{"compound": "Co6FePt", "space_group": "#65", "method": "HSE06", "remark": "doubtful", "volume [Å^3/atom]": 12.6}
{"compound": "AlCo2In", "space_group": "#164", "method": "PBEsol", "volume [Å^3/atom]": 13.0}